DFT results

CaAl2O4 [P21/m]; r²SCAN; max. principal κL (300 K, BTE, r2SCAN): 21.60 W/m·K; lattice thermal conductivity enhancement on isotopic purification at 300 K (r2SCAN): 0.84 %
Zr₃IrN [Cmcm, #63]; r²SCAN; compression modulus: 184 GPa
Ga₂Si₂O₇ [C2/c, #15], temperature: 300; Boltzmann equation in r2SCAN; mean phonon thermal conductivity at 300 K calculated with the r2SCAN functional: 12.48 W/m·K; mean phonon Γ/ω (r2SCAN, 300 K): 1.2 %; off-diagonal share of the lattice thermal conductivity at 300 K from r2SCAN Boltzmann transport: 3.07 %
Fe2TiO5 [Cmcm]; r2SCAN+U; min. optical phonon freq.: 127 cm^-1